DFT results

magnesium tantalum tungsten nitride (Mg₂Ta₃WN₆) [P6₃/mcm, #193] by r2SCAN => density 11.73 g/cm³, energy above competing phases 135 meV/atom, cohesive energy 6.48 eV/atom, states at Fermi level 0.18 per eV per atom